Computed values

compound; system; theory; remark; solute binding energy at the most stable site relative to a substitutional site in bulk Nb, negative if bound [eV]
Co at the Σ3 (111)[1-10] symmetric tilt grain boundary of bcc Nb; one solute atom per 0.76 nm²; r2SCAN; "this method missed its lab check; a lower structure of the clean boundary exists"; -0.99